{"formula": "alpha-quartz SiO2", "sg": "P3221", "case": "As on Si's site next to C on O's site, charge 0, spin 1/2, about C1 symmetry, nucleus: As with 2 O at 1.79 to 1.80 Å and 1 C at 1.89 Å, part of the defect, 1.89 Å from the atom with the most spin", "xc": "r2SCAN on HSE06 geometries", "remark": "the isotropic part lacks core polarization; in a test radical the isotropic part was over 25% off the all-electron value", "isotropic part of the ⁷⁵As hyperfine interaction [MHz]": -3.83, "axial component T of the As-75 hyperfine tensor (A∥ = a_iso + 2T) [MHz]": -18.3}
{"formula": "clean Ru(0001)", "case": "reaction HfCp(NMe2)3 → C11H22HfN3* + H* (by C-H scission; HfCp(NMe2)3 = (cyclopentadienyl)tris(dimethylamido)hafnium) at a full inhibitor layer of CF3COOH (bound by CF3COOH → C2O2F3* + ½ H2; 6.3 per nm²), less one molecule per cell,, 1.57 nm² surface unit cell", "xc": "rev-vdW-DF2//r2SCAN+rVV10", "remark": "not checked against measurements", "transition-state energy relative to the separated reactants [eV]": 1.13, "change in transition-state energy on inhibition, inhibited minus uninhibited, most favourable site on each surface [eV]": 3.46}
{"formula": "C", "sg": "Fd-3m", "case": "arsenic on a lattice site, +1 charge state, 1 × 10²⁰ defects per cm³, excluding phonon scattering by free carriers", "xc": "HSE06 (partly with r2SCAN force constants) + T-matrix and Boltzmann transport", "remark": "the same calculation in r2SCAN missed its lab check on dopants that give free carriers; from a small supercell, whose images affect the defect strongly", "average inverse phonon lifetime due to defects at 4 THz [ns⁻¹]": 1.6, "average inverse phonon lifetime due to defects at 6 THz [ns⁻¹]": 16, "average inverse phonon lifetime due to defects at 8 THz [ns⁻¹]": 220, "average inverse phonon lifetime due to defects at 12 THz [ns⁻¹]": 150, "average inverse phonon lifetime due to defects at 16 THz [ns⁻¹]": 87, "average inverse phonon lifetime due to defects at 24 THz [ns⁻¹]": 90}
{"formula": "amorphous indium zinc oxide with an atomic In:Zn ratio of 1:2", "case": "metal with the most spin at an O vacancy (charge +1)", "xc": "r2SCAN meta-GGA", "remark": "not checked against measurements; a learned potential made the glass; the isotropic part lacks core polarization; such forms are almost never the stable ones; most sites may ionize in a larger cell", "isotropic ⁶⁷Zn hyperfine coupling (mean over 5 sites where that is Zn) [MHz]": 173, "isotropic ⁶⁷Zn hyperfine coupling (lowest of 5 sites where that is Zn) [MHz]": 102, "isotropic ⁶⁷Zn hyperfine coupling (highest of 5 sites where that is Zn) [MHz]": 285, "scatter (1σ) of the isotropic ⁶⁷Zn hyperfine coupling (over 5 sites where that is Zn) [MHz]": 76}
{"formula": "low-density non-crystalline InGaZnO4 (mass density 5.24 g/cm³)", "case": "O atom (bonded to 1 In, 1 Ga and 1 Zn at 1.83 to 2.10 Å), pristine structure from quench run 1", "xc": "r2SCAN with semicore states", "remark": "such values missed their lab check; a learned potential made the glass", "C_Q(¹⁷O) [MHz]": 5.51}
{"formula": "Si-O bond-breaking step in wet etching of low-k OSG (modeled by the Si(CH3)2(OH)-OH cluster) by aqueous F⁻", "case": "with 3 extra explicit water molecules and 1 M etchant, via an associative route", "xc": "DLPNO-CCSD(T)/CBS//B3LYP-D4 plus ωB97M-V/SMD solvation", "remark": "this method missed its lab check", "Gibbs free energy of the reactant complex relative to the separated reactants at 25 °C [kJ/mol]": 25.9, "Gibbs free energy change at 25 °C from the separated reactants to transition state 1 (Si-F bond-forming step) [kJ/mol]": 82.0, "Gibbs energy of the addition intermediate at 25 °C measured from the isolated reactants [kJ/mol]": 63.3, "Gibbs energy at 25 °C of the second transition state, where the silicon–oxygen bond breaks, referenced to infinitely separated reactants [kJ/mol]": 100.6, "Gibbs free energy of the product complex relative to the separated reactants at 25 °C [kJ/mol]": 30.3}
{"formula": "otherwise H-covered Si(110)", "case": "band of the Si-H stretch of SiH2 bonded to Cl and Si (2 modes per cell) at the reacting site before the step SiH2Cl* → SiH* + HCl(g) (at two bonded surface atoms (Si-SiH2Cl and Si-H)), 1.3 nm² cell", "xc": "rev-vdW-DF2", "mean length of the bonds involved in the stretch [Å]": 1.493}
{"formula": "orthorhombic Pbcn HfO2", "case": "epitaxially strained to the (101) plane of the polar phase at +2% biaxial strain, in its own lowest-energy orientation", "xc": "r2SCAN+rVV10", "cell volume per cation [Å^3]": 35.67, "half the trace of the in-plane stress tensor (tensile positive) [GPa]": -4.6}
{"formula": "pseudomorphic Zn on Rh(110)", "xc": "r2SCAN+rVV10", "ε_xx = ε_yy relative to fcc (110) at equal atomic volume (positive = tension) [%]": -1.5}
{"formula": "beta-Ga2O3", "sg": "C2/m", "case": "vacancy of Ga, on the Ga site with 4 O neighbours at a mean 1.84 Å, net spin 2 μB at charge -1 and 1 μB at charge -2, in a metastable form at charge -1", "xc": "HSE06 + one-dimensional multiphonon theory", "remark": "one charge is never the lowest (negative U); the carrier changes its orbital on the way; the host also self-traps holes; from an extrapolated curve; near or past the s-wave limit, so it only shows fast capture; depends on where the coupling is taken; such values missed their lab check badly, and real capture can be far faster", "hole capture cross section by direct multiphonon emission at 300 K for the defect in charge state -2 [cm²]": 7.8e-14, "hole capture cross section by direct multiphonon emission at 150 K for the defect in charge state -2 [cm²]": 1.3e-13, "hole capture cross section by direct multiphonon emission at 450 K for the defect in charge state -2 [cm²]": 6.1e-14, "hole capture coefficient C_p at 300 K by direct multiphonon capture, initial charge state -2 [cm³/s]": 4.7e-07, "activation energy of the hole capture cross section near 300 K for charge state -2 [eV]": -0.02}
{"formula": "amorphous indium zinc oxide with an atomic In:Zn ratio of 1:1", "case": "Zn atom (neighbours O at 1.96, 1.98, 2.00 and 2.14 Å; H at 1.72 Å; nearest metal In at 3.06 Å; 1.72 Å from the defect) at interstitial H (charge 0; as H on metal; nearest metals Zn at 1.7 Å, Zn at 1.9 Å, Zn at 2.5 Å, Zn at 3.1 Å and Zn at 3.1 Å)", "xc": "HSE06 on r2SCAN geometries", "remark": "a learned potential made the glass; the structure isn't a minimum in HSE06; this form is never the stable one in HSE06", "N_s↑ − N_s↓ in the atom's PAW sphere [electrons]": -0.008, "p contribution to the atom's net spin in its projector augmented-wave (PAW) sphere [electrons]": 0.005, "d-orbital spin population in the atom's PAW sphere [electrons]": 0.063}
{"formula": "(Lu, Nb) co-doped monoclinic Hf0.5Zr0.5O2 (P21/c) with 12.5% Lu and 12.5% Nb on the cation sites", "case": "unstressed, disorder represented by a single Hf12Zr12Lu4Nb4O64 quasirandom cell", "xc": "r2SCAN+rVV10", "mean Lu charge state from Bader partitioning, positive for electron loss [e]": 2.21, "mean Hf charge state from Bader partitioning, positive for electron loss [e]": 2.72, "mean Zr charge state from Bader partitioning, positive for electron loss [e]": 2.68, "mean Nb charge state from Bader partitioning, positive for electron loss [e]": 2.88, "mean O charge state from Bader partitioning, positive for electron loss [e]": -1.33}
{"formula": "Si DB with Si_2O backbonding near the HfSiO4/Si(001) interface", "case": "0.6 Å into the Si from interface 2, the lower (001) face of Si against HfSiO4, total charge 0, reaction: Si• + H2O → Si-OH + H", "xc": "RPBE + transition-state theory with a kT/h prefactor", "remark": "one path at one site in one model; the bonds that change differ from those named; the released atom ends up bonded, not free; the products have a lower arrangement; not checked against measurements", "common logarithm of the zero-point-corrected back-reaction rate in s⁻¹ at 125 °C": 7.5, "common logarithm of the zero-point-corrected back-reaction rate in s⁻¹ at 400 °C": 9.9}
{"formula": "a-Al2O3 (7.2 OH/nm²)", "case": "inhibitor layer of trichloro(propyl)silane (bound by Si(nPr)Cl3 + H* → SiC3H7Cl2* + HCl), 1.11 nm² surface unit cell", "xc": "r2SCAN+rVV10", "remark": "this method missed its lab check on layers' densities and losses; one patch of a glass that a learned potential made; the slab has a lower form", "coverage at saturation, defined by site exhaustion or by further molecules gaining over 0.8 eV less than the first [molecules per nm²]": 2.7}
{"formula": "reaction cyclo[CH2CH2CHCHCH]* → CpH* + H* on Si-terminated tetragonal MoSi2(112)", "xc": "rev-vdW-DF2", "C-H bond length in the transition state (breaking bond) [Å]": 1.84, "imaginary frequency of the transition state (magnitude, rigid slab) [cm-1]": 444, "net adsorbate charge at the transition state from Bader analysis [e]": -0.79, "ΔZPE‡ (forward) [eV]": -0.20}
{"formula": "reaction WCl2Br(g) → WClBr(g) + Cl(g)", "xc": "PBE0-D3(BJ)//ωB97X-D3(BJ)", "remark": "not checked against measurements; a ground state's spin is unsure", "BDE(0 K) [eV]": 4.43}
{"formula": "reactant complex of the gas-phase reaction HfCpCl3 + SiH(NH2)3 → HfHCpCl2 + SiCl(NH2)3", "case": "singlet; second reactant: a molecular model of a hydride on nitride; surface modeled: silicon nitride", "xc": "r2SCAN-D4//ωB97X-D3(BJ)", "remark": "not checked against measurements", "H(298 K) − ΣH(free reactants, 298 K) [kJ/mol]": -60.3}
{"formula": "gas-phase reaction PH2(CF3) → PH + CHF3", "xc": "transition-state theory on r2SCAN-D4//ωB97M-V", "remark": "not checked against measurements; the program warned about an electronic state; the products need a change of spin", "log10 k∞ (s⁻¹) at 200 °C": -18.9, "log10 k∞ (s⁻¹) at 300 °C": -13.2, "log10 k∞ (s⁻¹) at 400 °C": -9.2}
{"formula": "(0001) face of beta-Si3N4 carrying 6.0 NH2 and 6.0 NH groups per square nanometer", "case": "etch step (*N)2SiF2 + HCOOH(g) → (*N)SiF2(OCHO) + *NH (HCOOH breaking the Si-N back bond; once the site has reacted with 1 HF; the site also has a dative bond to *NH2), 1.50 nm² supercell", "xc": "r2SCAN+rVV10", "remark": "not checked against measurements; other bonds change too", "energy of reaction (infinitely separated reactants to product) [eV]": -0.85, "product energy relative to the separated reactants at the best site found [eV]": -1.10}
{"formula": "gas-phase reaction BaMe2 → BaMe + Me", "xc": "a collision-limit estimate on ωB97M(2)//PBE0-D3(BJ)", "remark": "not checked against measurements", "upper-limit estimate of log10(k_∞ / s⁻¹) at T = 200 °C": -4.9, "upper-limit estimate of log10(k_∞ / s⁻¹) at T = 300 °C": -1.2, "upper-limit estimate of log10(k_∞ / s⁻¹) at T = 400 °C": 1.4}
{"formula": "cubic InAs", "sg": "F-43m", "case": "indium-site strontium", "xc": "r2SCAN+rVV10 with HSE06 band edges", "remark": "this method missed its lab check", "highest stable charge q [e]": 0.00, "lowest stable charge state [e]": -1}
{"formula": "amorphous Ga-Zn oxide (Ga:Zn = 2:1)", "case": "Ga atom (bonded to 4 O at 1.80 to 1.94 Å), defect-free, quenched sample 2", "xc": "r2SCAN with semicore states", "remark": "such values missed their lab check; a learned potential made the glass", "gallium-71 quadrupolar coupling C_Q [MHz]": -30.0}
{"formula": "β1-V2H", "case": "r²SCAN geometry, b < a < c setting", "xc": "r2SCAN + Boltzmann transport with a constant relaxation time", "remark": "this method missed its lab check on Hall coefficients for a constant mean free path; the lattice has imaginary phonons at 295 K in one or more functionals", "direction-averaged ordinary low-field Hall coefficient R_H at 295 K (negative for electrons) [×10⁻¹⁰ m³/C]": 1.50}
{"formula": "clean W(110)", "case": "C atom (bonded to 2 C and S, and to W of the surface) of intact adsorbed PhSH, coverage = 0.88/nm2", "xc": "r2SCAN+rVV10", "remark": "at best metastable, as a reacted form is lower", "d_min(C–C) [Å]": 1.45, "longest C–C bond length [Å]": 1.46, "bonded C–S distance [Å]": 1.78, "d(C–W_surf) [Å]": 2.20, "height relative to the topmost heavy atom of the surface before adsorption [Å]": 2.2}